{"compound": "isolated Mo adatom on Mo(110) biaxially compressed by 1.5%", "method": "r2SCAN+rVV10", "nearest-neighbor Mo distance at the saddle point of the minimum-barrier hop [Å]": 2.34, "h_TS of the easiest hop (zero at the clean surface's outermost atom) [Å]": 1.85, "Bader charge at the saddle point of the lowest-barrier hop [e]": -0.05, "abs(m_s) of the adatom from Hirshfeld partitioning, saddle point of the lowest-barrier hop [μ_B]": 0.00}